Within DFT-r2SCAN, MgCd₂Cl₆ in C2/m, monoclinic (with the lattice vectors of MgZn₂Cl₆) is found to have an electron effective mass m* of 0.42 m_e.

Within r2SCAN+D3(BJ), C₁₄H₁₀Br₄FeS₉ in P1̄, triclinic (external pressure of 4 GPa) is found to have a lowest zone-centre optic mode frequency (negative when imaginary) of 32.23 cm-1.